DFT results

At the DFT-HSE06 level, AgCdSn (space group I4mm) shows a formation energy of 0.05 eV/atom.
According to OFR2, CaLaPdCu (space group Amm2) (remark: doubtful: it includes the strain energy of another functional's geometry) has a formation energy of -0.45 eV/atom.